[HSE06+D3] ClH₆IO₂ (R3m, No. 160), biaxial ε∥ = -1%, (0001) plane (remark: doubtful: two programs disagree under rVV10): c-axis lattice parameter = 20.74 Å
[DFT (r2SCAN)] vanadium chromium boride VCr₃B₂ (Fmm2, No. 42), uniaxially strained by +1.6% along [001]: longest B–neighbour distance in the first coordination sphere = 2.216 Å, average strain perpendicular to the loading direction = -0.381 %
[RPA@r2SCAN] STe (P6₃mc, No. 186) (remark: doubtful: it includes the strain energy of another functional's geometry): relative energy E_rel (reference: P1 structure) = 520.4 meV per atom
[DFT (r2SCAN)] BiIn₂Sb (I4̄2d, No. 122) (remark: without LO-TO splitting): highest Γ-point phonon frequency = 170 cm-1
[DFT (PBEsol)] CoHf₂IrSi₄Zr₂ (C222, No. 21), fixed Zr₂Ta₂CoIrSi₄ cell: density of states within about 0.2 eV of the Fermi energy = 0.649 states/eV per atom, spin polarization near the Fermi level = -3.74 %, largest atomic spin magnetic moment = 0.642 Bohr magnetons
[WC] GeSi2 (P-3m1), +3% biaxial strain in the (0001) plane, other dimensions held: E_strained − E_unstrained = 23.94 meV per atom, mean in-plane stress (negative in compression) = 5.725 GPa
[HSEsol] Ti2Rh2BiAs (P-4m2): calculated bandgap energy = 1.44 eV
[DFT (PBEsol)] thallium cadmium zinc fluoride Tl₂CdZnF₆ (P4/mmm, No. 123), biaxial ε∥ = +2.4%, (001) plane: E_strained − E_unstrained = 6.768 meV per atom, mean in-plane stress (negative in compression) = 2.773 GPa